Calculations on rhombohedral ZnAl₃C₃ (space group R3m) with LDA (remark: doubtful: it includes the strain energy of another functional's geometry) yield a formation enthalpy of 0.2 eV/atom.
Calculations on a (110)-oriented zinc-blende niobium nitride surface (10.1 Å film) with LDA (remark: doubtful: it includes the strain energy of another functional's geometry) yield a γ_surf of 1.5 J m⁻².
Calculations on a (001)-oriented silicon-I surface (21.7 Å film, hydrogen-capped) with PW91 yield a valence band maximum below the vacuum level of 4.8 eV.
With HSE06@PBE, we obtain for a (100)-oriented monoclinic ordered Ge₀.₈Si₀.₂ surface (space group C2/m) (5.8 Å film, hydrogen-capped) a valence band maximum below the vacuum level of 5.4 eV.
Calculations on Fe3Co2Pt (space group P4/mmm) with LDA yield a net spin moment of 2.0 μB per atom.
Calculations on a (110)-oriented cubic potassium hexafluorosilicate surface (space group Fm3̄m) (5.7 Å film) with PBEsol yield a valence band maximum below the vacuum level of 8.3 eV.
With PBE, we obtain for the (11-20) surface of CaHfO2F2 (space group R3m) (3.7 Å film) (remark: doubtful: it includes the strain energy of another functional's geometry) a γ_surf of 0.4 J m⁻².
Calculations on a neutral tellurium vacancy (V_Te) (site 2 of 6) in monoclinic Bi₅SbTe₉ (space group Cm) (30-atom cell, from the pure elements) with LAK (remark: doubtful: it includes the strain energy of another functional's geometry) yield a defect formation energy of 1.0 eV.
Calculations on arsenic incorporated on the selenium sublattice (As_Se) in pyrite-type palladium diselenide (1 in 16) with r2SCAN (remark: doubtful: it includes the strain energy of another functional's geometry) yield a substitutional energy of -0.3 eV.
Calculations on the (11-20) surface of Al2CS (space group R3m) (6.9 Å film) with HSEsol yield a conduction band minimum below the vacuum level of 3.5 eV.
Calculations on the (10-11) surface of ilmenite CdTiO3 (space group R-3) (17.4 Å film) with PBEsol yield a γ_surf of 1.1 J m⁻².
With PBE+D3(BJ), we obtain for monoclinic ordered SnS₁.₅Te₀.₅ (space group P2₁/m) a mean interatomic distance between tellurium and its 3 nearest neighbouring atoms of 2.933 angstrom.